Simulation summary

crystal & space group & case & method & remark & result & experiment \\
\hline
barium oxide (BaO) & No. 136 & - & HSE06 & - & computed band gap 2.85 eV & BaO (rocksalt, Fm-3m): band gap 4.0 eV \\
Pt₅PdSe₁₂ & No. 12 & neutral platinum monovacancy (site 2 of 3), 36-atom cell & HSE06+D3(BJ) & - & mean density of states in a window of roughly ±0.4 eV centred on EF 0.085 states/eV per atom & - \\
Ag₁₂CuIn₃ & No. 123 & - & r2SCAN & - & lattice parameter along the a axis 4.218 angstrom; lattice constant c 15.94 angstrom & - \\
Ti₃Pd & No. 223 & substitutional vanadium impurity at the titanium site, 1 in 24 & BEEF-vdW & doubtful: it includes the strain energy of another functional's geometry & substitution energy E_sub 0.21 eV & - \\
Ca₃Y & No. 129 & (100)-oriented surface, 9.4 Å film & WC & doubtful: it includes the strain energy of another functional's geometry & γ_surf 0.84 J/m2 & - \\
TiNb₃C₂N₂ & No. 139 & neutral nitrogen interstitial, 32-atom cell & PBEsol & - & mean density of states in a window of roughly ±0.4 eV centred on EF 0.374 states/eV per atom & - \\
lithium cyanamide (Li₂CN₂) & No. 139 & (100)-oriented surface, 5.5 Å film & PBEsol & - & γ_surf 0.39 J/m2 & - \\
RuPdGaAl & No. 47 & neutral ruthenium antisite on the palladium site, 32-atom cell, from the pure elements & PET-OMAD-S (machine-learned potential) & - & formation enthalpy 0.47 eV & - \\